gaseous LiMe⁺ (doublet, cation of: methyllithium) was studied in ωB97X-D3(BJ), where its distance between Li and C equals 2.267 angstrom. Within r2SCAN on r2SCAN+rVV10 geometries, the reaction Si-O + HCl → Si-Cl + H-O of one molecule with one Si-O bond in organosilicate glass (SiCOH) with one methyl group to each Si (modelled as Si22C22O33H66) (at one 1.65 Å bond picked for a low product, with the attacked Si bonded to 3 O and 1 C, and the leaving O to 2 Si at an angle of 128° to the bond) (remark: not checked against measurements; the glass is a bond-switching model) is found to have an energy of the unreacted molecule adjacent to the bond vs. the isolated molecule and guest-free glass of 0.01 eV. wurtzite GaN doped with Ti (12.5% of cation sites), charge-compensated by cation vacancies (4.17% of cation sites) (zero stress, single Ga₄₀Ti₆N₄₈ SQS, monodomain state) was studied in LDA (remark: the same calculation in r2SCAN+rVV10 missed its lab check), where its d33 equals 4.4 pm/V, its d31 equals -1.8 pm/V, its d15 equals -3.2 pm/V and its clamped-film piezoelectric coefficient d33,f along c equals 3.18 pm/V. Within transition-state theory on optB88-vdW//r2SCAN+rVV10, the reaction Mo(CO)6 → Mo(CO)5* + CO at a full inhibitor layer of trimethoxy(phenyl)silane (bound by SiPh(OMe)3 + H* → SiC8H11O2* + CH4O; 2.1 per nm²), less one molecule per cell, on a-SiO₂ with a surface OH coverage of 4.1 per nm² (surface cell area 1.45 nm², p = 10 Pa) (remark: not checked against measurements; one patch of a glass that a learned potential made; the reference layer relaxed to a lower form; the slab has a lower form; with estimated vibrations) is found to have a log₁₀ of the net reaction rate per surface site (s⁻¹) at 150 °C, side reactions ignored of -4.4, a log₁₀ of the net reaction rate per surface site (s⁻¹) at 250 °C, side reactions ignored of -3.6 and a log₁₀ of the net reaction rate per surface site (s⁻¹) at 350 °C, side reactions ignored of -3.1. Within RPBE//r2SCAN+rVV10, the reaction ZrCl2* + F* + HCl(g) → ZrCl3* + HF(g) at a top Zr atom (originally bonded to 6 F) on amorphous ZrF4 (1.39 nm² cell) (remark: not checked against measurements; a state may be metastable; one site of one small amorphous model) is found to have an energy change on ligand uptake of 1.15 eV. Bis(2,4-dimethylpentadienyl)ruthenium adsorbed on a full inhibitor layer of (dimethylamino)trimethylsilane (bound by SiMe3(NMe2) → SiC5H14N* + ½ H2; 1.9 per nm²), less one molecule per cell, on bare Ru(0001) (1.57 nm² cell, gas at 10 Pa) was studied in transition-state theory on r2SCAN+rVV10 (remark: not checked against measurements; the inhibitors move aside, over an unknown barrier; with estimated vibrations), where its log10 of the equilibrium fractional coverage of the molecular (non-dissociated) precursor state at 250 °C, ignoring its reactions equals 0.0. Within PBEsol ΔSCF on r2SCAN+rVV10 geometries, a surface Ga atom (bonded to 4 O, and to N of the adsorbate; 1.7 Å below the adsorbate-free surface's top heavy atom) beside intact adsorbed ZrCp(NMe2)3 on pristine am-InGaZnO₄ surface (adsorbate coverage of 0.86 per nm²) (remark: its lab check passed, but had no case like this; one small patch, and a learned potential made the glass; its calibration, in a metal, may not carry over; at best metastable, as a reacted form is lower) is found to have a Ga 2p3/2 binding energy (referenced to the vacuum level of the adsorbate-free surface, calibrated to one measured line) of 1122.55 eV. Within rev-vdW-DF2, the reaction B2* → 2 B* on Ni/Si-terminated NiSi(111) (remark: not checked against measurements) is found to have a reaction energy with each species adsorbed separately of -0.63 eV. the aqueous species Au(SO₃)(H₂O)⁻ (linear, singlet, ligand bound by 1 S; ligand, in any protonation state: sulfite) was studied in B3LYP-D4/C-PCM with no outer waters, where its Au–S(ligand) distance equals 2.272 angstrom and its gold–water bond length equals 2.169 angstrom. Within r2SCAN + Boltzmann transport with a constant mean free path, ScCuGe [P-62m] (r2SCAN structure) (remark: not checked against measurements) is found to have a relative resistivity change in a transverse magnetic field (orbital effect, averaged over three axes, B times mean free path of 100 T nm) of 1.1 %, a relative resistivity change in a transverse magnetic field (orbital effect, averaged over three axes, B times mean free path of 1000 T nm) of 61 %, an orbital magnetoresistance with field parallel to current (average of three axes, B times mean free path = 100 T nm) of 0.32 % and an orbital magnetoresistance with field parallel to current (average of three axes, B times mean free path = 1000 T nm) of 10 %. Within DD-RSH-CAM, Zn on Ga's site in CuAu-ordered GaAlAs2 [P-4m2] (an ordered alloy) (remark: may be too deep; this method missed its lab check) is found to have a (0/−1) acceptor level above the valence band of 0.30 eV and a (0/−1) acceptor level below the conduction band of 1.74 eV. An O atom (bonded to 2 Hf at 2.02 to 2.07 Å and 1 Mo at 2.02 Å; 2.1 Å into the monoclinic HfO2(010) from the electrode's outer plane) in a stack of monoclinic HfO2(010) between Mo(110) electrodes was studied in PBEsol ΔSCF on r2SCAN geometries (remark: atoms' shifts narrowly missed their lab check; one small model of the interface; the oxide's binding energies are probably too high), where its O 1s BE (vs. EF, calibrated to one measured line) equals 530.43 eV. Within LAK on r2SCAN geometries, an O atom (bonded to 2 In and 2 Zn at 1.99 to 2.17 Å) in amorphous In-Ga-Zn oxide (In:Ga:Zn = 5:1:3) (defect-free, quenched sample 1) (remark: such values missed their lab check; a learned potential made the glass) is found to have a C_Q (e²qQ/h) of ¹⁷O of -3.85 MHz. Within PBEsol, the twin boundary on the (100) plane of β-Ga₂O₃ (remark: from thin grains and few k-points, so it can be tenths of an eV off) is found to have a highest filled level measured from the bulk valence band maximum of 0.00 eV and a lowest unoccupied level relative to the bulk conduction band minimum of 0.02 eV. Within r2SCAN+rVV10, GaMe3 adsorbed on amorphous HfO2 with 6.7 OH per nm² (adsorbed as the whole molecule, 0.84 per square nanometre) (remark: one small patch, and a learned potential made the glass) is found to have a surface deformation energy of 0.26 eV, an adsorbate preparation energy of 0.28 eV, an interaction energy of the strained adsorbate and surface in the distortion/interaction analysis of -1.71 eV and a dispersion component of the adsorption energy from the nonlocal correlation functional of -0.34 eV. Within rev-vdW-DF2//r2SCAN+rVV10, the reaction HfCp(NMe2)3 → C11H22HfN3* + H* (by C-H scission; HfCp(NMe2)3 = (cyclopentadienyl)tris(dimethylamido)hafnium) at a full inhibitor layer of diethyl sulfide (bound by Et2S → C4H9S* + ½ H2; 2.7 per nm²), less one molecule per cell, on clean Cu(111) (A = 1.48 nm² per cell) (remark: not checked against measurements) is found to have a reaction energy to the adsorbed products, relative to the separated reactants of -0.03 eV. A Moᵢ center in wurtzite GaN was studied in DD-RSH-CAM (remark: a lower state may be missing; this method missed its lab check on levels), where its luminescence band width at 300 K for capture of a hole by the defect with charge +2 equals 0.56 eV. cation-codoped polar orthorhombic ZrO₂ containing Lu (12.5% of cation sites) and Ta (12.5% of cation sites) (fully relaxed, one Zr₂₄Lu₄Ta₄O₆₄ special quasirandom structure (SQS), single-domain, x_1 along the long axis and x_3 along P, with P referenced to fluorite) was studied in r²SCAN (remark: not checked against measurements), where its d33 equals -2.1 pm/V, its d31 equals -5.8 pm/V, its d32 equals -2.5 pm/V, its d15 equals -4.6 pm/V, its d24 equals 8.8 pm/V and its clamped-film piezoelectric coefficient d33,f along c equals -4.32 pm/V. Within r2SCAN+rVV10, a Siᵢ center in ordered In₀.₇₅Al₀.₂₅As [#215] (atomically ordered alloy) (remark: the guest may have taken a host atom's site) is found to have a nearest-neighbour distance dNN of Si (neighbour: As), charge +4 of 2.37 angstrom. the gas-phase dissociation La(tBu)Cl2 → LaCl2 + tBu was studied in B2GP-PLYP-D3(BJ)//ωB97X-D3(BJ) (remark: not checked against measurements), where its D_0 equals 2.52 eV. The Vac_Si–B_Si center in 4H-SiC (in the most stable geometry along its diffusion pathway) was studied in HSE06 (remark: a rival form or path lies close; the pair may not be bound; not checked against measurements), where its relaxation volume of the defect with charge -2, electron chemical potential at the VBM equals -3.4 Å3 and its V_rel (q = -2, EF = CBM) equals -4.2 Å3. An In atom (bonded to 5 O at 2.09 to 2.18 Å) in amorphous indium gallium zinc oxide with an atomic ratio of In:Ga:Zn = 5:1:6 (pristine, quenched model 1) was studied in r2SCAN with semicore states (remark: such values missed their lab check, which had only other elements; a learned potential made the glass), where its ¹¹⁵In NQCC (C_Q) equals 141 MHz. Within PBEsol ΔSCF on r2SCAN+rVV10 geometries, an N atom (in C6H18N3O3Zr; bonded to 2 C and Zr) of the adsorbed product of the step O-Zr(NMe2)3* + O3 → O-Zr(NMe2)2(NMeCH2-OOOH)* (earlier: Zr(NMe2)4 binds at O-H and loses NMe2 as HNMe2) on hydroxylated monoclinic ZrO2(-111), with 4.5 bridging OH per nm² (coverage 0.75 per nm²) (remark: not checked against measurements; the product may have lower forms) is found to have a N 1s binding energy shift with respect to N bound to 2 C and one Zr in gas-phase TDMAZr of -0.47 eV. an O vacancy near the interface of amorphous HfO2 on amorphous InGa3Zn2O8 (1.0 Å into the amorphous HfO2 from interface 1, total charge +1, reaction: H in the O vacancy → the vacancy + H on a nearby anion) was studied in HISS (remark: one path at one site in one model; not checked against measurements), where its forward energy barrier equals 2.69 eV. Within optB88-vdW//r2SCAN+rVV10, the reaction BuPO3H2 → C4H10O3P* + H* (by C-H scission; BuPO3H2 = butylphosphonic acid) on clean Pt(111) (A = 1.07 nm² per cell) (remark: not checked against measurements; its electronic state is in doubt) is found to have a reaction energy to the adsorbed products, relative to the separated reactants of -1.18 eV. Within CCSD(T)//ωB97X-D3(BJ), the gas-phase dissociative electron attachment e⁻ + InH(NMe2) → In(NMe2)⁻ + H (remark: not checked against measurements) is found to have a thermodynamic threshold (T = 0 K) of 0.89 eV. Within r2SCAN on r2SCAN+rVV10 geometries, a free-standing (001) slab of polar orthorhombic (Pca21) Hf₀.₅Zr₀.₅O₂ with 2 cation layers (spontaneous polarization along c, Hf/Zr/Hf/Zr plane sequence, 1 OH⁻/26 Å² added to the + face, 1 H⁺/26 Å² to the − face) (remark: not checked against measurements) is found to have a total energy of the corresponding bulk phase relative to the bulk m-phase (P21/c) of 55.3 meV per cation. Within transition-state theory on ωB97M-V//PBE0-D3(BJ), the gas-phase reaction Ru(EtCp)(dmpd) + NH3 → Ru(EtCp)(NH2) + Hdmpd (dmpd: 2,4-dimethylpentadienyl) (remark: not checked against measurements; the saddle lies below the separated products; the barrier from the reactants' complex may be much higher) is found to have a log10 of the pseudo-first-order rate coefficient (s⁻¹) at 200 °C under 100 Pa of the co-reactant of -12.6, a log10 of the pseudo-first-order rate coefficient (s⁻¹) at 300 °C under 100 Pa of the co-reactant of -8.6 and a log10 of the pseudo-first-order rate coefficient (s⁻¹) at 400 °C under 100 Pa of the co-reactant of -6.8. Within vdW-DF2, H₂ on the (0001) surface of θ-TaN with a full NH layer in the positions of the next N (adsorbed as the whole molecule, 1.12 per square nanometre) (remark: not checked against measurements; an idealized termination) is found to have an adsorption energy (negative if bound) of -0.07 eV. an O dangling bond (one Hf back-bond) near the a-HfO₂/1L-WS₂ interface (1.4 Å into the amorphous HfO2 from interface 1, total charge 0, reaction: O-H + H′2 → O-H′ + HH′) was studied in r2SCAN+rVV10 + transition-state theory with a kT/h prefactor (remark: one path at one site in one model; more than one step, with one saddle converged; not checked against measurements), where its base-10 logarithm of the zero-point-corrected forward rate in s⁻¹ at 125 °C equals -7.6, its base-10 logarithm of the zero-point-corrected forward rate in s⁻¹ at 400 °C equals 1.0, its log10 of the reverse-reaction rate per second with zero-point vibrational energy correction, 125 °C equals -6.9 and its log10 of the reverse-reaction rate per second with zero-point vibrational energy correction, 400 °C equals 1.4. Within transition-state theory on r2SCAN+rVV10, the reaction SiH2Cl2(g) → SiHCl2* + H* (dissociative adsorption; SiHCl2 goes to the Si atom and H to the Ga atom) at the two atoms of one dimer (bare Si and bare Ga) on clean Si(001) 2×1 (A = 2.36 nm² per surface cell) (remark: this method missed its lab check on barriers) is found to have a log rate (base 10, s⁻¹ per free site) with the gas at 1 Torr as the initial state, at 400 °C of -0.6, a log rate (base 10, s⁻¹ per free site) with the gas at 1 Torr as the initial state, at 600 °C of -0.1, a log rate (base 10, s⁻¹ per free site) with the gas at 1 Torr as the initial state, at 800 °C of 0.2, a log rate (base 10, s⁻¹ per free site) with the gas at 1 Torr as the initial state, at 1000 °C of 0.5, a log10 of the rate constant in s⁻¹ from the adsorbed state at 400 °C of 6.8 and a log10 of the rate constant in s⁻¹ from the adsorbed state at 600 °C of 7.9. Within transition-state theory on ωB97M-V//r2SCAN+rVV10, the reaction Hf(NO3)4 → Hf(NO3)3* + NO3* on a-TiO₂ with a surface OH coverage of 4.1 per nm² (surface cell area 1.46 nm², p = 10 Pa) (remark: r2SCAN+rVV10 missed its lab check on sticking probabilities; a lower path may exist; one patch of a glass that a learned potential made) is found to have a log10[k(250 °C)/s⁻¹] for the adsorbed precursor state reacting of 4.8.